Simulation summary

* Cu2NiSnS4 [#121]: MACE-MPA-0 (machine-learned potential) atomic volume 19.2 Å³/atom
* Mg2Sn3S4Se [#44]: LDA atomic volume 21.6 Å³/atom